Q: What does AM05 give for VCr2SiC4 in P3m1?
A: The density of states within about 0.2 eV of the Fermi energy is 0.370 states/eV per atom.

Task: estimate the rVV10 result for Ca3Tl3SeS2Cl3 in Cm (+2% uniaxial strain along [100]).
Answer: theoretical minimum direct energy gap 2.598 eV